Computed values

When Fr2IF (No. 129) is calculated with DFT-HSE06, the calculated band gap is 4.66 eV.
When Zn2SnCl6 (C2/c) is calculated with r2SCAN+rVV10, the calculated band gap is 3.34 eV.